Simulation summary

[r²SCAN] B at the Σ3 (112)[1-10] symmetric tilt grain boundary in fcc Rh, interstitial, 1.41 solute atoms per nm²: shortest B-Rh distance = 2.08 Å, Bader charge of the B solute = 0.20 e, expansion normal to the boundary, relative to the clean one = 0.07 Å
[r²SCAN ΔSCF on HSE06 geometries] amorphous InGaZnO4 with an amorphous HfO2 overlayer, Zn atom (bonded to 5 O at 2.00 to 2.28 Å; 3.8 Å into the amorphous InGaZnO4 from the interface) in a stack (remark: atoms' shifts narrowly missed their lab check; one small model of the interface): core-level Zn 2p binding-energy shift (relative to the mean line inside the amorphous InGaZnO4) = 0.16 eV
[ωB97M-V//ωB97X-D3(BJ)] gaseous MnI(CO)5, name: pentacarbonyliodomanganese (remark: not checked against measurements): adiabatic electron affinity = 1.41 eV
[r²SCAN ΔSCF on r²SCAN+rVV10 geometries] a-Al2O3 (7.2 OH/nm²), C atom (bonded to 3 H and Al; one of 2 alike) of intact adsorbed AlMe2(OiPr), coverage 0.90 per nm² (remark: not checked against measurements; one small patch, and a learned potential made the glass; the surface is metastable, as it has a lower form; a bond of the surface opens): core-level C 1s binding-energy shift (relative to C bonded to 3 H and Al in gaseous AlMe2(OiPr)) = -1.40 eV, initial-state part of the C 1s shift (relative to C bonded to 3 H and Al in gaseous AlMe2(OiPr)) = -0.51 eV, final-state (screening) part of the C 1s shift (relative to C bonded to 3 H and Al in gaseous AlMe2(OiPr)) = -0.89 eV
[rev-vdW-DF2 with spin-orbit coupling] polar α-In2Se3-type monolayer Ga2S3 covered with a monolayer of MoS2, 2×2 on √3×√3 cells, rotated by 30°, the polar layer strained to fit, the polar layer's dipole away from MoS2, which lies on its sixfold side (remark: not checked against measurements): valence band offset (MoS2's edge minus the polar layer's) = 0.951 eV, valence band edge of MoS2 relative to the vacuum below the polar layer = -4.700 eV
[r²SCAN with HSE06 band edges] HfZrO4 (Cmmm), interstitial Al, in the growth that favours it most, with chemical potentials relative to the elements of -0.49 eV for Al (remark: a lower state may be missing; the host itself is unstable; the chemical potentials are unsure; not checked against measurements): formation energy with Fermi level at valence band top (charge +3) = -10.19 eV, formation energy with Fermi level in mid gap = -2.25 eV
[transition-state theory on r²SCAN+rVV10] amorphous SiO2 with 4.1 OH per nm², MoOCl4 adsorbed on a full inhibitor layer of butylphosphonic acid (bound by BuPO3H2 + OH* → PC4H10O3* + H2O; 3.4 per nm²), less one molecule per cell,, 1.45 nm² cell (remark: not checked against measurements; one patch of a glass that a learned potential made; the slab has a lower form; with estimated vibrations): Arrhenius activation energy of molecular desorption (400 °C) = 1.35 eV, log10 of the prefactor of molecular desorption in s⁻¹ (400 °C) = 18.1, log10 of the rate constant of molecular desorption in s⁻¹ (250 °C) = 5.0, log10 of the rate constant of molecular desorption in s⁻¹ (400 °C) = 8.0, log10 of the rate constant of molecular desorption in s⁻¹ (550 °C) = 9.8
[B2GP-PLYP-D3(BJ)//ωB97X-D3(BJ)] gas-phase dissociation In(NMe2) → In + NMe2 (remark: not checked against measurements): bond dissociation energy at 0 K = 2.56 eV
[r²SCAN+rVV10] clean MgO(100) with adsorbed HBr, coverage 0.71 per nm², intact (remark: at best metastable, as a reacted form is lower in r2SCAN+rVV10): deformation energy of the surface = 0.00 eV, deformation energy of the adsorbate = 0.00 eV, interaction energy of the deformed adsorbate and surface = -0.28 eV, nonlocal dispersion term of the adsorption energy = -0.12 eV, zero-point energy change on adsorption = 0.04 eV, highest harmonic wavenumber of the adsorbate = 2518 cm-1
[PBE0-D3(BJ)] the gas-phase reaction [Bi(OH)3]2 → 2 Bi(OH)3 (remark: not checked against measurements): dissociation enthalpy at 298 K = 83.2 kJ/mol, reaction entropy at 298 K and 1 bar = 188 J/(mol K)
[r²SCAN+rVV10] β-Si3N4(0001) surface terminated with 6.0 NH2 and 6.0 NH per nm², band of the antisymmetric N-H stretch of hydrogen-bonded NH2 bonded to two Si (one mode per cell) at the reacting site after the step N-MoF5* + NH3 → N-MoF4(NH2)* + HF (earlier: MoF6 binds at N-H and loses F as HF; one surface proton had also moved), 1.5 nm² cell (remark: such values missed their lab check in r2SCAN+rVV10; the product may have lower forms; rough for a hydrogen-bonded group): anharmonic wavenumber (Morse estimate) = 2914 cm-1
[rev-vdW-DF2] Ni4N (Pm-3m) (remark: not checked against measurements): harmonic enthalpy of formation at 298 K (from solid Ni and N2 gas at 1 bar) = 0.056 eV/atom
[r²SCAN] complex of one oxygen vacancy and 2 fluorine atoms near the a-Al2O3/a-InGaZnO4 interface, 2.4 Å into the amorphous InGaZnO4 from interface 1 (remark: one site in one model; shallow levels aren't counted): stable charge across the gap of amorphous InGaZnO4 = 0.00 e
[HSE06-D3(BJ)//r²SCAN+rVV10] Cu2O(100) with bridging OH at an areal density of 5.6/nm², standing in for copper's native oxide, bis(acetylacetonato)dicarbonylruthenium adsorbed, 1.43 nm² cell (remark: not checked against measurements): molecular adsorption energy (negative if bound) = -1.20 eV
[rev-vdW-DF2] Ni(dmap)2 adsorbed on Al/Ni-terminated NiAl(110), dmap: 1-dimethylamino-2-propoxide (remark: this method missed its lab check on binding energies): harmonic free energy of adsorption at 10 Pa (200 °C) = -0.65 eV, harmonic free energy of adsorption at 10 Pa (300 °C) = -0.38 eV, harmonic free energy of adsorption at 10 Pa (400 °C) = -0.11 eV
[scalar-relativistic Hartree-Fock] two-atom system of uncharged Br and Au in free space, lowest electronic state found, relative to the separate atoms (remark: not checked against measurements): interaction energy (1.4 Å apart) = 36.74 eV, interaction energy (1.5 Å apart) = 23.07 eV, interaction energy (1.6 Å apart) = 14.10 eV, interaction energy (1.8 Å apart) = 4.346 eV, interaction energy (2 Å apart) = 0.276 eV, interaction energy (2.2 Å apart) = -1.234 eV
[harmonic transition-state theory on r²SCAN+rVV10//rev-vdW-DF2] reaction of adsorbed cyclo[CH2CHCHCHCHCHCHCH] with adsorbed O to adsorbed cyclo[CCHCH2CHCHCHCHCH] and OH on Cu(111) (remark: the same calculation in rev-vdW-DF2 missed its lab check on barriers): log10 of the forward rate constant in s⁻¹ (200 °C, per site at unit coverages) = 3.4, log10 of the forward rate constant in s⁻¹ (300 °C, per site at unit coverages) = 5.1, log10 of the forward rate constant in s⁻¹ (400 °C, per site at unit coverages) = 6.3, log10 of the backward rate constant in s⁻¹ (300 °C, per site at unit coverages) = 6.2
[r²SCAN-D4//ωB97X-D3(BJ)] gaseous C2H4, name: ethylene (remark: this method's mean absolute error is over its lab check's limit): vertical ionization energy = 10.50 eV
[scalar-relativistic r²SCAN] an isolated pair of neutral Y and Pb atoms, lowest electronic state found, the interaction energy over the bare nuclei's repulsion (remark: not checked against measurements): screening function (0.8 Å apart) = 0.0127, screening function (0.9 Å apart) = 0.00884, screening function (1 Å apart) = 0.00625
[PW6B95-D3(BJ)//ωB97X-D3(BJ)] vapor-phase conversion of Ir(CH2CHCH2)(CO)3 and Si2H6 into IrH(CO)3 and CH2CHCH2SiH2SiH3 by exchange of ligands (remark: not checked against measurements): reaction enthalpy at 298 K = 9.6 kJ/mol
[HSE06] Y2Pd2In (P4/mbm), r2SCAN structure: product ρλ of resistivity and mean free path (constant mean free path, along a) = 29.7 ×10⁻¹⁶ Ω m², product ρλ of resistivity and mean free path (constant mean free path, along c) = 15.6 ×10⁻¹⁶ Ω m², product ρλ of resistivity and mean free path (constant mean free path, from the conductivity's mean over directions) = 22.9 ×10⁻¹⁶ Ω m²
[r²SCAN+rVV10] Ruddlesden-Popper Sr5Ti4O13, stress-free (remark: not checked against measurements): energy relative to 4 perovskite SrTiO3 + 1 rock-salt SrO = -243.8 meV per formula unit
[CCSD(T)//ωB97X-D3(BJ)] vapor-phase elimination of atomic Cl from MnCl(CO)2 to give Mn(CO)2 (remark: not checked against measurements; spin-contaminated): bond dissociation energy at 0 K = 4.27 eV
[RPBE//r²SCAN+rVV10] AlF3/α-AlF3(01-12) with one AlF3 unit added, ligand transfer F* + SiHCl(CH3)2 → Cl* + SiHF(CH3)2, which hands Cl to the added Al atom (originally bonded to 5 F), 1.92 nm² cell (remark: not checked against measurements): adsorption energy before reaction (negative if bound) = -0.08 eV, reaction energy (from the separated reactants to the separated products) = 0.24 eV, reaction energy (from the separated reactants to the adsorbed products, before desorption) = 1.02 eV, desorption energy of the gaseous product = -0.77 eV, reaction energy (from the separated reactants to the separated products, in the surface's lowest form found) = -0.03 eV
[ωB97M-V/SMD//B3LYP-D4] the aqueous cleavage of the Ge-Si bond of GeH(SiH3)2-SiH3 (a cluster model of SiGe) by F⁻, 3 further explicit waters, etchant at 1 mol/L, direct path with no adduct (remark: this method missed its lab check; ωB97M-V's barriers for Ge and SiGe are far above those from measured etch rates): gas-phase electronic part of the Gibbs energy barrier at 25 °C = 55.8 kJ/mol, continuum solvation part of the Gibbs energy barrier at 25 °C = 71.4 kJ/mol, zero-point part of the Gibbs energy barrier at 25 °C = -8.6 kJ/mol, thermal enthalpy part of the Gibbs energy barrier at 25 °C = 0.5 kJ/mol, entropic (-TΔS) part of the Gibbs energy barrier at 25 °C = 54.2 kJ/mol
[rev-vdW-DF2//r²SCAN+rVV10] a-TiO2 (4.1 OH/nm²), inhibitor layer of aniline (bound by aniline + OH* → C6H6N* + H2O), 1.46 nm² cell (remark: r2SCAN+rVV10 missed its lab check on layers' densities and losses; one patch of a glass that a learned potential made; the full layer is unfavourable at 200 °C and 100 Pa): saturation coverage (until sites run out or further molecules gain over 0.5 eV less than the first) = 3.4 molecules per nm²
[r²SCAN+rVV10] bare Al(110) following sulfur adsorption, 17.8 × 10¹⁴ cm⁻² S added, 0.90 nm² cell (remark: a rebuilt layer, which a real surface needn't reach; from a provisional projection): mean ICOHP of the intact back bonds to Al before the modification (surface Al bonded to 1 S of the added atoms) = -1.73 eV, mean ICOHP of the intact back bonds to Al after the modification (surface Al bonded to 1 S of the added atoms) = -1.93 eV
[LAK on r²SCAN geometries] amorphous In-Ga-Zn-O (In:Ga:Zn = 5:1:3), O atom (bonded to 1 In, 1 Ga and 1 Zn at 1.83 to 2.12 Å), defect-free, quenched sample 2 (remark: such values missed their lab check; a learned potential made the glass): quadrupole coupling C_Q of ¹⁷O = 4.20 MHz
[r²SCAN] amorphous In-Ga-Zn-O (In:Ga:Zn = 10:1:1), In atom (bonded to 5 O; to 6 O without the defect; 2.32 Å from the defect) at an O vacancy holding one H (charge +1; as H on metal; the missing O was bonded to 4 In; nearest metals In at 2.2 Å, In at 2.2 Å, In at 2.3 Å, In at 2.3 Å and In at 3.4 Å) (remark: such values missed their lab check, which had only other elements; a learned potential made the glass): quadrupole coupling C_Q of ¹¹⁵In = 273 MHz, field-gradient asymmetry η = 0.55
[PBE0-D3(BJ)//ωB97X-D3(BJ)] the gas-phase dissociative electron attachment e⁻ + NHCl2 → NHCl + Cl⁻ (remark: not checked against measurements): thermochemical threshold energy at 0 K = -1.57 eV
[RPBE//rev-vdW-DF2] the reaction Mo((CH3)3CN)2* → Mo((CH3)3CN)* + (CH3)3CN* on Mo(321): activation barrier from the adsorbed reactant = 0.55 eV
[rev-vdW-DF2] solid Ga2(tmeda)(Me)6, molecular crystal, space group P21/c, 2 formula units per primitive cell: mean Ga-C bond length = 1.999 Å, mean Ga-N bond length = 2.195 Å, shortest intermolecular H-H contact = 2.20 Å, shortest intermolecular C-H contact = 2.78 Å, shortest intermolecular C-C contact = 3.73 Å